Calculated properties

| crystal | system | functional | remark | result |
|---|---|---|---|---|
| polar orthorhombic (Pca21) Hf0.5Zr0.5O2 | (101) film at +3% biaxial strain, one quasi-random Hf16Zr16O64 cell | r2SCAN+rVV10 | - | effective CN of Hf 6.6; d_mean(Hf), bond length 2.145 angstrom; effective CN of Zr 6.5; d_mean(Zr), bond length 2.154 angstrom; effective CN of O 3.3; d_mean(O), bond length 2.151 angstrom |
| ferroelectric orthorhombic (Pca2_1) HfO2 with 3.12% uncompensated oxygen vacancies (per O site) | pseudomorphic to the polar phase's (001) plane biaxially strained by 0%, adopting its own minimum-energy orientation, Hf32O62 cell | r2SCAN+rVV10 | - | effective CN of Hf 6.6; d_mean(Hf), bond length 2.129 angstrom; effective CN of O 3.4; d_mean(O), bond length 2.128 angstrom |
| P21/c-HfO2 | epitaxially strained to the (011) plane of the polar phase at +1% biaxial strain, in its own lowest-energy orientation | r2SCAN+rVV10 | - | effective CN of Hf 6.4; d_mean(Hf), bond length 2.116 angstrom; effective CN of O 3.3; d_mean(O), bond length 2.116 angstrom |
| monoclinic (P21/c) Hf0.5Zr0.5O2 with Se on 3.12% of the anion sites | fully relaxed Hf16Zr16O62Se2 supercell, one special quasi-random structure | r2SCAN+rVV10 | - | effective CN of Hf 6.7; d_mean(Hf), bond length 2.137 angstrom; effective CN of Zr 6.5; d_mean(Zr), bond length 2.152 angstrom; effective CN of O 3.4; d_mean(O), bond length 2.142 angstrom |
| polar orthorhombic (Pca21) Hf0.5Zr0.5O2 with uncompensated vacancies on 3.12% of the O sites | stress-free, one quasi-random Hf16Zr16O62 cell | r2SCAN+rVV10 | - | effective CN of Hf 6.7; d_mean(Hf), bond length 2.132 angstrom; effective CN of Zr 6.4; d_mean(Zr), bond length 2.140 angstrom; effective CN of O 3.4; d_mean(O), bond length 2.135 angstrom |
| O-deficient monoclinic Hf0.5Zr0.5O2 (P21/c) with 3.12% of O sites vacant and uncompensated | coherent with the (111) plane of the polar phase at +2% biaxial strain, in its own most stable orientation, one SQS supercell (Hf16Zr16O62) | r2SCAN+rVV10 | - | effective CN of Hf 6.7; d_mean(Hf), bond length 2.127 angstrom; effective CN of Zr 6.3; d_mean(Zr), bond length 2.136 angstrom; effective CN of O 3.4; d_mean(O), bond length 2.128 angstrom |
| Hf0.25Zr0.75O2, orthorhombic Pbca, antipolar, V_O site fraction 3.12%, uncompensated | fully relaxed Zr24Hf8O62 supercell, one special quasi-random structure | r2SCAN+rVV10 | - | effective CN of Hf 6.9; d_mean(Hf), bond length 2.135 angstrom; effective CN of Zr 6.5; d_mean(Zr), bond length 2.144 angstrom; effective CN of O 3.4; d_mean(O), bond length 2.140 angstrom |
| rutile (100) TiO2/HfO2 SL | 2 and 1 cation planes in turn, stress-free, space group Pnn2 | r2SCAN+rVV10 | not checked against measurements; the rutile cell can't hold a distortion that may lower it | effective coordination number (ECN) of hafnium 6; Δr_max(Hf) from the ideal site 0.01 angstrom; Δr_max(O) from the ideal site 0.08 angstrom |
| Hf0.5Zr0.5O2, orthorhombic Pbca, antipolar, V_O site fraction 1.56%, uncompensated | fully relaxed Hf16Zr16O63 supercell, one special quasi-random structure | r2SCAN+rVV10 | - | effective CN of Hf 6.9; d_mean(Hf), bond length 2.135 angstrom; effective CN of Zr 6.6; d_mean(Zr), bond length 2.145 angstrom; effective CN of O 3.4; d_mean(O), bond length 2.138 angstrom |
| perovskite-type SrHfO3 with 1 Hf and 1 vacancy, both on the Sr sublattice, per 8 formula units | lowest-energy configuration found, zero stress, space group Pmm2 | r2SCAN+rVV10 | not checked against measurements | effective coordination number (ECN) of hafnium 5.9; Δr_max(Hf) from the ideal site 0.58 angstrom; Δr_max(O) from the ideal site 0.75 angstrom |
| 8-formula-unit perovskite SrHfO3 cell containing 1 Sc and 1 Nb in place of Hf atoms | most stable configuration found, cell and ions fully relaxed, P-1 symmetry | r2SCAN+rVV10 | not checked against measurements | effective coordination number (ECN) of hafnium 6; Δr_max(Hf) from the ideal site 0.00 angstrom; average bond length at the Nb sites 1.995 angstrom; shortest Nb bond length 1.965 angstrom; effective coordination number (ECN) of niobium 6; Δr_max(Nb) from the ideal site 0.00 angstrom |
| tetragonal Hf0.5Zr0.5O2 (P42/nmc) whose O sites are 1.56% vacant, uncompensated | coherent with the (001) plane of the polar phase at -2% biaxial strain, in its own most stable orientation, one SQS supercell (Hf16Zr16O63) | r2SCAN+rVV10 | - | effective CN of Hf 6.5; d_mean(Hf), bond length 2.133 angstrom; effective CN of Zr 6.5; d_mean(Zr), bond length 2.148 angstrom; effective CN of O 3.3; d_mean(O), bond length 2.140 angstrom |
| perovskite SrHfO3 supercell of 8 formula units with 1 Sr removed and 2 H added interstitially | lowest in energy of the configurations tested, no applied stress, space group Pm | r2SCAN+rVV10 | not checked against measurements | effective coordination number (ECN) of hafnium 5.9; Δr_max(Hf) from the ideal site 0.10 angstrom; Δr_max(O) from the ideal site 0.58 angstrom; average bond length at the H sites 0.969 angstrom; shortest H bond length 0.969 angstrom; effective coordination number (ECN) of hydrogen 1 |
| tetragonal HfO2 (P42/nmc) whose O sites are 1.56% vacant, uncompensated | pseudomorphic to the polar phase's (001) plane biaxially strained by -2%, adopting its own minimum-energy orientation, Hf32O63 cell | r2SCAN+rVV10 | - | effective CN of Hf 6.5; d_mean(Hf), bond length 2.131 angstrom; effective CN of O 3.3; d_mean(O), bond length 2.131 angstrom |
| perovskite-type SrTiO3 in which hafnium replaces 1 of the titanium atoms in 4 formula units | epitaxial (111) film, 0% in-plane biaxial strain, P1 symmetry | r2SCAN+rVV10 | not checked against measurements; for one orientation of the dopants | effective coordination number (ECN) of hafnium 6; Δr_max(Hf) from the ideal site 0.03 angstrom; average bond length at the Ti sites 1.950 angstrom; shortest Ti bond length 1.861 angstrom; effective coordination number (ECN) of titanium 5.8; Δr_max(Ti) from the ideal site 0.12 angstrom |